Simulation summary

According to hybrid DFT (HSE06), nickel-site gold (Au_Ni) (site 2 of 4) in Fe6MnNi7 (space group P4/mmm) (14.3% Au) has a density of states within about 0.4 eV of the Fermi energy of 0.419 states/eV per atom, a spin polarization around the Fermi energy of -53.90 % and a highest spin magnetic moment among all atomic sites of 3.878 μB.
According to DFT-PBEsol, the (010) Ba3LaS4 surface (space group P2/c) (8.7 Å film) has a WF of 1.7 eV.